First-principles data

We ran r²SCAN+rVV10 on Bi₂Sr₅OTe (P4/mmm, #123) and found that its heat of formation is -1.79 eV/atom.